First-principles data

1. amorphous HfO₂ surface with an OH density of 6.7 nm⁻², reaction ZrCl4 → ZrCl3* + Cl*, simulation cell cross-section 1.19 nm²: optB88-vdW//r2SCAN+rVV10 (remark: not checked against measurements; one patch of a glass that a learned potential made) reaction energy (from the separated reactants to the adsorbed products) -2.07 eV
2. CCOH(a) → CCO(a) + H(a) on the Ru(10-11) facet: optB88-vdW//rev-vdW-DF2 (remark: not checked against measurements) reaction energy (each species adsorbed separately) -0.70 eV
3. amorphous InGaZnO₄ surface with an OH density of 6.9 nm⁻², reaction MoO2Cl2 → MoO2Cl* + Cl* at a full inhibitor layer of (dimethylamino)trimethylsilane (bound by SiMe3(NMe2) + H* → SiC3H9* + C2H7N; 3.4 per nm²), less one molecule per cell,, simulation cell cross-section 1.16 nm²: rev-vdW-DF2//r2SCAN+rVV10 (remark: not checked against measurements; one patch of a glass that a learned potential made; the slab has a lower form) reaction energy (from the separated reactants to the adsorbed products) -1.46 eV
4. the reaction Mo(CO)2(NO)* → Mo(CO)(NO)* + CO* on Mo(321): rev-vdW-DF2 (remark: this method puts whole depositions too far uphill) reaction energy (each species adsorbed separately) -0.04 eV